| Crystal | Symmetry | Theory | Remark | Result |
|---|---|---|---|---|
| SrPt$_4$P$_6$ | C2/c, monoclinic | r²SCAN + SOC | The undoped crystal's own electrons and holes change the coefficient by 10 μV/K or more up to 10¹⁸ per cm³ at 600 K and up to 10¹⁹ at 900 K, and the second set's often at heavier doping and lower temperature too. Those values, of which some even have their sign reversed, hang on the gap, and on giving electrons and holes the same relaxation time. r2SCAN usually makes a gap too narrow. HSE06 gives these bands a gap of 0.84 eV | Seebeck coeff. (intrinsic, 2nd most conductive direction, 600 K) -1 μV K⁻¹; Seebeck coeff. (intrinsic, 2nd most conductive direction, 900 K) -1 μV K⁻¹ |
| RuBr3 | Pmmn | r²SCAN + SOC | The undoped crystal's own electrons and holes change the coefficient by 10 μV/K or more up to 10²⁰ per cm³ at 300 K, up to 10²¹ at 600 K and up to 10²¹ at 900 K, and the second set's often at heavier doping and lower temperature too. Those values, of which some even have their sign reversed, hang on the gap, and on giving electrons and holes the same relaxation time. r2SCAN usually makes a gap too narrow. HSE06 gives these bands a gap of 1.11 eV; The holes are so heavy that they may hop rather than move in bands, which the calculation assumes | c-axis Seebeck coefficient α$_c$ (undoped, T = 600 K) -47 μV K⁻¹; c-axis Seebeck coefficient α$_c$ (undoped, T = 900 K) 8 μV K⁻¹ |
| Cd$_3$Zn$_2$TeSe$_4$ | Imm2, orthorhombic | HSE06 + SOC | - | thermopower S (undoped, T = 600 K) -612 μV K⁻¹ |
| Bi$_2$Ge$_3$Se$_6$ | R3m, rhombohedral | r²SCAN + SOC | The undoped crystal's own electrons and holes change the coefficient by 10 μV/K or more up to 10²⁰ per cm³ at 300 K, up to 10²¹ at 600 K and up to 10²¹ at 900 K, and the second set's often at heavier doping and lower temperature too. Those values, of which some even have their sign reversed, hang on the overlap, and on giving electrons and holes the same relaxation time. r2SCAN can close a real gap. HSE06 gives these bands no gap | Seebeck tensor component S$_{aa}$ at 300 K without doping -2 μV K⁻¹; Seebeck tensor component S$_{aa}$ at 600 K without doping -8 μV K⁻¹; c-axis Seebeck coefficient α$_c$ (undoped, T = 300 K) -1 μV K⁻¹; c-axis Seebeck coefficient α$_c$ (undoped, T = 600 K) -1 μV K⁻¹; c-axis Seebeck coefficient α$_c$ (undoped, T = 900 K) 5 μV K⁻¹ |